Calculated properties

crystal  symmetry  case  functional  remark  workfunction [eV]
tetragonal Rh2WO6  P42/mnm, no. 136  (001) surface, 4.5 Å film  BLYP  -  4.56
rhombohedral WCo  R-3m, no. 166  (10-10) surface, 4.6 Å film  HSE  doubtful  4.60
orthorhombic TiV2C2  Immm, no. 71  (010) surface, 8.0 Å film  optB86b-vdW  -  4.26
hexagonal ScPd2Sn  P63/mmc, no. 194  (10-10) surface, 7.7 Å film  r²SCAN  -  3.87
Sr3Pd2Ge4  -  (110) film, about 8 Å thick (on the ordered crystal's own axes), with Pt for the outermost Pd  GGA-PBEsol  -  3.53
tetragonal MnCo4Al5  P4/mmm, no. 123  (110) surface, 8.0 Å film  GGA-PBEsol  -  4.89
tetragonal V5GaAl2  I4/mmm, no. 139  (100) surface, 3.7 Å film  HISS  -  4.30
tetragonal BaPdInSn2  I4mm, no. 107  (100) surface, 4.8 Å film  GGA-PBEsol  -  3.65
NiSe  -  thin film exposing the (110) face, about 9 Å thick  BLYP  -  4.40
TiCo2Si  -  thin film exposing the (110) face, about 8 Å thick  GGA-PBEsol  -  4.43
monoclinic FeCo2  C2/m, no. 12  (110) surface, 13.6 Å film  HSE  -  4.00
MnCo2Al  -  thin film exposing the (110) face, about 10 Å thick, with Si for the outermost Al  HSE  doubtful  4.56
tetragonal HfTi2Zn3  P4/mmm, no. 123  (101) surface, 12.0 Å film  DFT-LDA  -  4.10
trigonal Ni2Cu7  P-31m, no. 162  (10-10) surface, 3.7 Å film  GGA-PBEsol  -  4.50
rhombohedral Pt2PdNi4  R3m, no. 160  (11-20) surface, 6.6 Å film  GGA-PBEsol  -  4.88
Mg4In3Ga2  -  (110) film, about 8 Å thick (on the ordered crystal's own axes), with Al for the outermost In  GGA-PBEsol  -  3.64
trigonal Ti2NbRu6Al3  P-3m1, no. 164  (10-10) surface, 7.4 Å film  r²SCAN  -  4.13
orthorhombic Sr2FeO3  Immm, no. 71  (001) surface, 12.4 Å film  r²SCAN  -  1.36
monoclinic HfNb3C2N2  Cm, no. 8  (010) surface, 6.1 Å film  r²SCAN+SOC  -  4.02
tetragonal Zr4CN3  P4/mmm, no. 123  (110) surface, 6.9 Å film  MVS  -  2.30
orthorhombic SrZnGa2  Cmcm, no. 63  (001) surface, 13.4 Å film  r²SCAN  -  2.21
La2ScGe2  -  thin film exposing the (100) face, about 8 Å thick (on the ordered crystal's own axes), with Ce for the outermost La  GGA-PBEsol  -  2.90
Mg5Hf3  P4/mmm  (110) surface, 8.8 Å film  MS0  -  3.66
tetragonal VRh3Ga2  P4/mmm, no. 123  (110) surface, 8.0 Å film  HSE  -  4.71